Calculated properties

Crystal & Space group & Case & Theory & Remark & Defect formation energy at mid-gap [eV] \\
\hline
monoclinic As2Se3 & P21/c & P on Se's site, site 4e at 0.13 0.62 0.6, in the growth that favours it most & r²SCAN+rVV10 with HSE06 band edges & further charges may be stable & 0.96 \\